First-principles data

When the gas-phase reaction PH2(NMe2) → PH2 + NMe2 is calculated with CCSD(T)//PBE0-D3(BJ) (remark: not checked against measurements), the bond dissociation enthalpy at 298 K is 276.0 kJ/mol.

When an ordered monolayer of the phosphonic acid C11H25O3P (R-PO(OH)2 → RPO3H* + ½ H2, R = undecyl) on unfunctionalized TiN(100) (3.74 molecules/nm², 1 per cell) is calculated with rev-vdW-DF2, the number of gauche bonds in the tails is 0 per cell, the mean number of bonds to the surface is 2 per molecule and the mean bond length from the molecule's O to the surface's Ti is 2.08 Å.

When the etch step *GeF2 + HF(g) → *GeF2-F + H (on 1 O) (HF splitting its H-F bond) on fluorinated rutile GeO2(110), with 5.6 terminal F and 5.6 bridging F per nm² (at a site with one Ge that starts bonded to O at 1.84, O at 1.84, O at 1.86, O at 1.86, F at 1.92 and F at 1.92 Å, 1.07 nm² cell) is calculated with rev-vdW-DF2//r²SCAN+rVV10 (remark: not checked against measurements; sensitive to the slab's thickness), the adsorption energy before reaction (negative if bound) is -0.26 eV.

We ran HSE06+D3(BJ)//r²SCAN+rVV10 on Mn 4-mer on monolayer hexagonal BN (unreacted on the surface) (remark: the same calculation in r2SCAN+rVV10 missed its lab check; the flat form may be barely stable, or a saddle; its magnetic state differs between methods) and found that its energy of the heaped or upright form less the flat-lying form is -0.73 eV.

We ran hybrid DFT (HSE06) on the (Ge_Si + V_N) complex in β-Si₃N₄ (charge -2, spin 1/2, on the N site with 3 Si at a mean 1.74 Å, about Cs symmetry, nucleus: Si with 3 N at 1.75 to 1.80 Å and 1 Ge at 2.43 Å, 2.43 Å from the atom with the most spin, mean of 2 alike) and found that its net spin on the atom (in its Voronoi cell) is 0.118 electrons, its net s spin on the atom (in its PAW sphere) is 0.017 electrons, its net p spin on the atom (in its PAW sphere) is 0.024 electrons and its net d spin on the atom (in its PAW sphere) is 0.006 electrons.

When Cl substituting for Co at the coincidence interface of Si-terminated CoSi2(111) with Ti(0001) (one solute atom per 0.86 nm², with Ti strained -2.2% and -2.2% to fit a 7:12 surface-cell match at 10.9° rotation) is calculated with RPBE (remark: not checked against measurements; an idealized interface, with no sites tried inside the Ti; the partner has distorted; a lower, rearranged form isn't counted; the interface was relaxed in a higher electronic state), the segregation energy from a substitutional site in bulk CoSi2 (negative if bound) (most stable site) is -0.65 eV.

When a C atom (bonded to 3 H and C; C-C 1.52 Å) of intact adsorbed SiMe3(NEt2) on Ru(0001)-(2×2) with 0.25 ML of O in hcp sites (at a coverage of 0.99/nm²) is calculated with r²SCAN ΔSCF on r²SCAN+rVV10 geometries (remark: not checked against measurements; the hole is probably overscreened in this small cell), the core-level C 1s binding-energy shift (relative to C bonded to 3 H and C in gaseous SiMe3(NEt2), after adding the adsorbate-free surface's work function) is -0.07 eV and the final-state (screening) part of the C 1s shift (relative to C bonded to 3 H and C in gaseous SiMe3(NEt2), after adding the adsorbate-free surface's work function) is -1.22 eV.

When the (C_Al + N_O) complex in α-Al₂O₃ (R-3c) (C1-symmetric defect with net charge 0) is calculated with DFT (r2SCAN), the bond length C-N (at the defect) is 1.291 Å and the net spin moment is 0 μB.

When gaseous GeCp2 (name: bis(cyclopentadienyl)germanium) is calculated with B2GP-PLYP-D3(BJ)//ωB97X-D3(BJ) (remark: not checked against measurements), the vertical ionization energy is 7.85 eV, the adiabatic ionization energy (the cation is in loosely held pieces) is 7.31 eV, the adiabatic electron affinity (the anion is rearranged) is 0.19 eV and the anion vertical detachment energy (the anion is rearranged) is 1.25 eV.

When H_i in amorphous InGaZnO₄ with a low mass density of 5.53 g/cm³ (number of atoms: 168, sample index: 7) is calculated with DD-PBE0 + transition-state theory with r²SCAN prefactors (remark: a learned potential made the glass; the activation energy is too high, to judge by measurements), the log10 of the defect's diffusivity in cm²/s (at 100 °C, Fermi level at the conduction band minimum, with trapping at charge -1) is -22.4, the log10 of the defect's diffusivity in cm²/s (at 200 °C, Fermi level at the conduction band minimum, with trapping at charge -1) is -17.9, the log10 of the defect's diffusivity in cm²/s (at 300 °C, Fermi level at the conduction band minimum, with trapping at charge -1) is -14.9 and the log10 of the defect's diffusivity in cm²/s (at 400 °C, Fermi level at the conduction band minimum, with trapping at charge -1) is -12.9.

We ran r²SCAN+rVV10 on the band of the wag of NH2 bonded to Hf and Si (one mode per cell) at the reacting site after the step N-H* + Hf(NEtMe)4 → N-Hf(NEtMe)3* + HNEtMe on α-cristobalite SiO₂(101) surface with 4.9 NH₂/nm² (computational cell 1.6 nm² in area) (remark: not checked against measurements; one of several forms of this termination; the product may have lower forms) and found that its infrared intensity (per cell, field normal to the surface) is 19 km/mol.

We ran r²SCAN on r²SCAN+rVV10 geometries on a C atom (bonded to 2 H, C and Al, and to Ni of the surface) of intact adsorbed AlEt3 on clean NiSi(010) slab (Miller indices referred to the Pnma cell with b shortest) (at a coverage of 0.89/nm²) (remark: the thin slab distorts; the surface is metastable, as it has a lower form; at best metastable, as a reacted form is lower) and found that its Bader charge of C (ground state) is -0.48 e, its Bader charge of C (with the core hole, counting its charge) is -1.23 e and its adsorbate's gain of Bader electrons with the core hole (which overstates the charge transfer) is 0.55.